Task: estimate the G0W0@ωB97X-D3(BJ)//ωB97X-D3(BJ) result for gaseous PbCl (name: lead monochloride) (remark: not checked against measurements).
Answer: binding energy of occupied level 7 (counted from the highest, with levels of like energy grouped) 23.7 eV

Task: estimate the G0W0@ωB97X-D3(BJ)//ωB97X-D3(BJ) result for gaseous HCOCl (name: formyl chloride) (remark: not checked against measurements).
Answer: binding energy of occupied level 7 (counted from the highest, with levels of like energy grouped) 21.1 eV, binding energy of occupied level 8 (counted from the highest, with levels of like energy grouped) 26.6 eV and binding energy of occupied level 9 (counted from the highest, with levels of like energy grouped) 34.1 eV

Task: estimate the G0W0@ωB97X-D3(BJ)//ωB97X-D3(BJ) result for gaseous AsCl3 (name: arsenic trichloride) (remark: not checked against measurements).
Answer: binding energy of occupied level 7 (counted from the highest, with levels of like energy grouped) 25.5 eV and binding energy of occupied level 8 (counted from the highest, with levels of like energy grouped) 27.0 eV

Task: estimate the G0W0@ωB97X-D3(BJ)//ωB97X-D3(BJ) result for gaseous PH2(OMe) (name: methoxyphosphine).
Answer: binding energy of occupied level 7 (counted from the highest, with levels of like energy grouped) 16.4 eV

Task: estimate the G0W0@ωB97X-D3(BJ)//ωB97X-D3(BJ) result for gaseous NHtBu (name: tert-butylaminyl radical) (remark: not checked against measurements).
Answer: binding energy of occupied level 7 (counted from the highest, with levels of like energy grouped) 14.3 eV, binding energy of occupied level 8 (counted from the highest, with levels of like energy grouped) 15.5 eV, binding energy of occupied level 9 (counted from the highest, with levels of like energy grouped) 16.2 eV, binding energy of occupied level 10 (counted from the highest, with levels of like energy grouped) 18.4 eV, binding energy of occupied level 11 (counted from the highest, with levels of like energy grouped) 22.6 eV and binding energy of occupied level 12 (counted from the highest, with levels of like energy grouped) 23.7 eV

Q: What does G0W0@ωB97X-D3(BJ)//ωB97X-D3(BJ) give for gaseous PMe2(OSiMe3) (name: dimethyl(trimethylsiloxy)phosphine)?
A: The binding energy of occupied level 7 (counted from the highest, with levels of like energy grouped) is 13.3 eV, the binding energy of occupied level 8 (counted from the highest, with levels of like energy grouped) is 13.6 eV, the binding energy of occupied level 9 (counted from the highest, with levels of like energy grouped) is 14.0 eV, the binding energy of occupied level 10 (counted from the highest, with levels of like energy grouped) is 14.4 eV, the binding energy of occupied level 11 (counted from the highest, with levels of like energy grouped) is 14.6 eV and the binding energy of occupied level 12 (counted from the highest, with levels of like energy grouped) is 14.9 eV.

Q: What does G0W0@ωB97X-D3(BJ)//ωB97X-D3(BJ) give for gaseous Cu(PF3) (name: (trifluorophosphine)copper) (remark: not checked against measurements)?
A: The binding energy of occupied level 7 (counted from the highest, with levels of like energy grouped) is 17.1 eV, the binding energy of occupied level 8 (counted from the highest, with levels of like energy grouped) is 18.2 eV, the binding energy of occupied level 9 (counted from the highest, with levels of like energy grouped) is 19.4 eV, the binding energy of occupied level 10 (counted from the highest, with levels of like energy grouped) is 20.2 eV, the binding energy of occupied level 11 (counted from the highest, with levels of like energy grouped) is 23.3 eV and the binding energy of occupied level 12 (counted from the highest, with levels of like energy grouped) is 39.1 eV.

Task: estimate the G0W0@ωB97X-D3(BJ)//ωB97X-D3(BJ) result for gaseous LaCl3(NCMe) (name: (acetonitrile)trichlorolanthanum) (remark: not checked against measurements).
Answer: binding energy of occupied level 7 (counted from the highest, with levels of like energy grouped) 19.3 eV, binding energy of occupied level 8 (counted from the highest, with levels of like energy grouped) 22.5 eV, binding energy of occupied level 9 (counted from the highest, with levels of like energy grouped) 23.1 eV, binding energy of occupied level 10 (counted from the highest, with levels of like energy grouped) 26.6 eV, binding energy of occupied level 11 (counted from the highest, with levels of like energy grouped) 26.6 eV and binding energy of occupied level 12 (counted from the highest, with levels of like energy grouped) 26.6 eV

Q: What does G0W0@ωB97X-D3(BJ)//ωB97X-D3(BJ) give for gaseous PtI2 (name: platinum diiodide) (remark: not checked against measurements)?
A: The binding energy of occupied level 7 (counted from the highest, with levels of like energy grouped) is 10.7 eV, the binding energy of occupied level 8 (counted from the highest, with levels of like energy grouped) is 10.9 eV, the binding energy of occupied level 9 (counted from the highest, with levels of like energy grouped) is 11.1 eV, the binding energy of occupied level 10 (counted from the highest, with levels of like energy grouped) is 12.8 eV, the binding energy of occupied level 11 (counted from the highest, with levels of like energy grouped) is 13.5 eV and the binding energy of occupied level 12 (counted from the highest, with levels of like energy grouped) is 14.0 eV.

Task: estimate the G0W0@ωB97X-D3(BJ)//ωB97X-D3(BJ) result for gaseous Cr(CO)4(CNMe) (name: tetracarbonyl(methyl isocyanide)chromium) (remark: not checked against measurements).
Answer: binding energy of occupied level 7 (counted from the highest, with levels of like energy grouped) 13.6 eV, binding energy of occupied level 8 (counted from the highest, with levels of like energy grouped) 13.7 eV, binding energy of occupied level 9 (counted from the highest, with levels of like energy grouped) 14.6 eV, binding energy of occupied level 10 (counted from the highest, with levels of like energy grouped) 14.9 eV, binding energy of occupied level 11 (counted from the highest, with levels of like energy grouped) 15.3 eV and binding energy of occupied level 12 (counted from the highest, with levels of like energy grouped) 15.9 eV

Q: What does G0W0@ωB97X-D3(BJ)//ωB97X-D3(BJ) give for gaseous CF3CF2CH3 (name: 1,1,1,2,2-pentafluoropropane)?
A: The binding energy of occupied level 7 (counted from the highest, with levels of like energy grouped) is 17.3 eV, the binding energy of occupied level 8 (counted from the highest, with levels of like energy grouped) is 18.4 eV and the binding energy of occupied level 9 (counted from the highest, with levels of like energy grouped) is 19.5 eV.

Task: estimate the G0W0@ωB97X-D3(BJ)//ωB97X-D3(BJ) result for gaseous GeH3(NMe2) (name: (dimethylamino)germane).
Answer: binding energy of occupied level 7 (counted from the highest, with levels of like energy grouped) 15.3 eV, binding energy of occupied level 8 (counted from the highest, with levels of like energy grouped) 15.5 eV and binding energy of occupied level 9 (counted from the highest, with levels of like energy grouped) 18.3 eV

Q: What does G0W0@ωB97X-D3(BJ)//ωB97X-D3(BJ) give for gaseous [TaCl5]2 (name: tantalum pentachloride dimer) (remark: not checked against measurements)?
A: The binding energy of occupied level 7 (counted from the highest, with levels of like energy grouped) is 13.8 eV, the binding energy of occupied level 8 (counted from the highest, with levels of like energy grouped) is 13.9 eV, the binding energy of occupied level 9 (counted from the highest, with levels of like energy grouped) is 14.4 eV, the binding energy of occupied level 10 (counted from the highest, with levels of like energy grouped) is 14.4 eV, the binding energy of occupied level 11 (counted from the highest, with levels of like energy grouped) is 14.6 eV and the binding energy of occupied level 12 (counted from the highest, with levels of like energy grouped) is 15.0 eV.

Q: What does G0W0@ωB97X-D3(BJ)//ωB97X-D3(BJ) give for gaseous ZrCpCl2 (name: dichloro(cyclopentadienyl)zirconium) (remark: not checked against measurements)?
A: The binding energy of occupied level 7 (counted from the highest, with levels of like energy grouped) is 13.9 eV, the binding energy of occupied level 8 (counted from the highest, with levels of like energy grouped) is 14.1 eV, the binding energy of occupied level 9 (counted from the highest, with levels of like energy grouped) is 14.5 eV, the binding energy of occupied level 10 (counted from the highest, with levels of like energy grouped) is 18.3 eV, the binding energy of occupied level 11 (counted from the highest, with levels of like energy grouped) is 18.7 eV and the binding energy of occupied level 12 (counted from the highest, with levels of like energy grouped) is 23.3 eV.

Task: estimate the G0W0@ωB97X-D3(BJ)//ωB97X-D3(BJ) result for gaseous Rh(iPr-amd) (name: (N,N'-diisopropylacetamidinato)rhodium) (remark: not checked against measurements; a ground state's spin is unsure; spin-contaminated).
Answer: binding energy of occupied level 7 (counted from the highest, with levels of like energy grouped) 10.1 eV, binding energy of occupied level 8 (counted from the highest, with levels of like energy grouped) 10.9 eV, binding energy of occupied level 9 (counted from the highest, with levels of like energy grouped) 11.0 eV, binding energy of occupied level 10 (counted from the highest, with levels of like energy grouped) 11.2 eV, binding energy of occupied level 11 (counted from the highest, with levels of like energy grouped) 12.1 eV and binding energy of occupied level 12 (counted from the highest, with levels of like energy grouped) 12.4 eV

Task: estimate the G0W0@ωB97X-D3(BJ)//ωB97X-D3(BJ) result for gaseous Rh(OAc)3 (name: tris(acetato)rhodium) (remark: not checked against measurements).
Answer: binding energy of occupied level 7 (counted from the highest, with levels of like energy grouped) 12.8 eV, binding energy of occupied level 8 (counted from the highest, with levels of like energy grouped) 13.8 eV, binding energy of occupied level 9 (counted from the highest, with levels of like energy grouped) 14.3 eV, binding energy of occupied level 10 (counted from the highest, with levels of like energy grouped) 14.7 eV, binding energy of occupied level 11 (counted from the highest, with levels of like energy grouped) 16.0 eV and binding energy of occupied level 12 (counted from the highest, with levels of like energy grouped) 16.2 eV